Simulation summary

## Cd4ZnS4Te (100) [Imm2], 8.3 Å slab
LDA results
ionization potential (IP): 5.32 eV

## Sn3ZnO4 [Amm2], nanosheet, 3 monolayers
r²SCAN+D3(BJ) results
hole effective mass mh* harmonically averaged over directions: 1.161 m0